Simulation summary

Q: What does DFT-r2SCAN give for Co_Al at the Σ3 (112)[11̄0] STGB in CsCl-type RuAl (Al substitutional site, 1.4 Å off the boundary plane, 1 solute/0.87 nm²) (remark: not checked against measurements; the host has moments that may be an artifact)?
A: The segregation energy from a substitutional site in bulk RuAl (negative if bound) is -0.15 eV.